CsSm5Te8 (C2/m) was studied in HSE06 hybrid DFT (remark: without spin-orbit coupling), where its HSE06 hole complexity factor equals 1.6, its HSE06 hole effective mass along the lightest direction equals 0.43 mₑ, its m$_{h}$* in the heaviest direction (HSE06) equals 1.44 mₑ, its minimum same-k energy spacing between the topmost valence band and the next near the valence band maximum in HSE06 equals 0.00 eV, its assured valence-band Fermi surface complexity factor N$_{v}$*K* from HSE06 equals 1.6 and its assured hole density-of-states effective mass (HSE06) equals 0.87 mₑ.
ZnAl2SnN4 (I-4) was studied in HSE06 hybrid DFT, where its HSE06 hole complexity factor equals 1.6, its HSE06 hole effective mass along the lightest direction equals 1.08 mₑ, its m$_{h}$* in the heaviest direction (HSE06) equals 1.36 mₑ, its minimum same-k energy spacing between the topmost valence band and the next near the valence band maximum in HSE06 equals 0.02 eV, its assured valence-band Fermi surface complexity factor N$_{v}$*K* from HSE06 equals 1.6 and its assured hole density-of-states effective mass (HSE06) equals 1.73 mₑ.
silicon carbide (P-3m1) was studied in HSE06 hybrid DFT, where its HSE06 hole complexity factor equals 2.0, its HSE06 hole effective mass along the lightest direction equals 0.69 mₑ, its minimum same-k energy spacing between the topmost valence band and the next near the valence band maximum in HSE06 equals 0.02 eV, its assured valence-band Fermi surface complexity factor N$_{v}$*K* from HSE06 equals 2.0 and its assured hole density-of-states effective mass (HSE06) equals 1.64 mₑ.
Within HSE06 hybrid DFT, CsAgF$_{2}$ (P4/mmm) is found to have a HSE06 hole complexity factor of 7.1, a HSE06 hole effective mass along the lightest direction of 0.68 mₑ, a minimum same-k energy spacing between the topmost valence band and the next near the valence band maximum in HSE06 of 1.77 eV, an assured valence-band Fermi surface complexity factor N$_{v}$*K* from HSE06 of 3.0 and an assured hole density-of-states effective mass (HSE06) of 2.02 mₑ.
Sr3PbS4 (I4/mmm) (carriers: both) was studied in HSE06 hybrid DFT, where its HSE06 hole complexity factor equals 5.8, its assured valence-band Fermi surface complexity factor N$_{v}$*K* from HSE06 equals 5.8 and its minimum same-k energy spacing between the topmost valence band and the next near the valence band maximum in HSE06 equals 1.32 eV.
Ge$_{3}$SiS$_{8}$ (Cc) was studied in HSE06 hybrid DFT, where its HSE06 hole complexity factor equals 1.9, its HSE06 hole effective mass along the lightest direction equals 0.81 mₑ, its m$_{h}$* in the heaviest direction (HSE06) equals 14.61 mₑ, its minimum same-k energy spacing between the topmost valence band and the next near the valence band maximum in HSE06 equals 0.00 eV, its assured valence-band Fermi surface complexity factor N$_{v}$*K* from HSE06 equals 1.9 and its assured hole density-of-states effective mass (HSE06) equals 1.82 mₑ.
In2WN4 (I-42d) was studied in HSE06 hybrid DFT, where its HSE06 hole complexity factor equals 1.5, its HSE06 hole effective mass along the lightest direction equals 1.96 mₑ, its m$_{h}$* in the heaviest direction (HSE06) equals 2.10 mₑ, its minimum same-k energy spacing between the topmost valence band and the next near the valence band maximum in HSE06 equals 0.02 eV, its assured valence-band Fermi surface complexity factor N$_{v}$*K* from HSE06 equals 1.5 and its assured hole density-of-states effective mass (HSE06) equals 2.71 mₑ.
Within HSE06 hybrid DFT, CaSn$_{2}$(OH)$_{6}$ (R-3) is found to have a HSE06 hole complexity factor of 0.9, a HSE06 hole effective mass along the lightest direction of 0.89 mₑ, a m$_{h}$* in the heaviest direction (HSE06) of 0.92 mₑ, a minimum same-k energy spacing between the topmost valence band and the next near the valence band maximum in HSE06 of 2.05 eV, an assured valence-band Fermi surface complexity factor N$_{v}$*K* from HSE06 of 0.9 and an assured hole density-of-states effective mass (HSE06) of 0.88 mₑ.
Mg3As2 (Ia-3) was studied in HSE06 hybrid DFT, where its HSE06 hole complexity factor equals 1.9, its HSE06 hole effective mass along the lightest direction equals 1.12 mₑ, its m$_{h}$* in the heaviest direction (HSE06) equals 1.12 mₑ, its minimum same-k energy spacing between the topmost valence band and the next near the valence band maximum in HSE06 equals 0.00 eV, its assured valence-band Fermi surface complexity factor N$_{v}$*K* from HSE06 equals 1.9 and its assured hole density-of-states effective mass (HSE06) equals 1.70 mₑ.
Within HSE06 hybrid DFT, Ca$_{7}$ZrN$_{6}$ (Ibam) is found to have a HSE06 hole complexity factor of 1.4, a HSE06 hole effective mass along the lightest direction of 1.63 mₑ, a m$_{h}$* in the heaviest direction (HSE06) of 2.66 mₑ, a minimum same-k energy spacing between the topmost valence band and the next near the valence band maximum in HSE06 of 0.01 eV, an assured valence-band Fermi surface complexity factor N$_{v}$*K* from HSE06 of 1.4 and an assured hole density-of-states effective mass (HSE06) of 2.64 mₑ.
Within HSE06 hybrid DFT, cubic ZIS (Fd-3m) is found to have a HSE06 hole complexity factor of 15.4, a HSE06 hole effective mass along the lightest direction of 1.53 mₑ, a m$_{h}$* in the heaviest direction (HSE06) of 1.53 mₑ, a minimum same-k energy spacing between the topmost valence band and the next near the valence band maximum in HSE06 of 0.00 eV, an assured valence-band Fermi surface complexity factor N$_{v}$*K* from HSE06 of 15.4 and an assured hole density-of-states effective mass (HSE06) of 9.44 mₑ.
Al$_{2}$GeSe (P-4m2) was studied in HSE06 hybrid DFT, where its HSE06 hole complexity factor equals 1.5, its HSE06 hole effective mass along the lightest direction equals 0.35 mₑ, its m$_{h}$* in the heaviest direction (HSE06) equals 0.81 mₑ, its minimum same-k energy spacing between the topmost valence band and the next near the valence band maximum in HSE06 equals 0.11 eV, its assured valence-band Fermi surface complexity factor N$_{v}$*K* from HSE06 equals 1.3 and its assured hole density-of-states effective mass (HSE06) equals 0.53 mₑ.